Calculated properties

crystal & space group & theory & remark & top zone-centre optical mode [cm-1] \\
\hline
Pb5Si3 & P-43m & PBEsol & without LO-TO splitting & 284 \\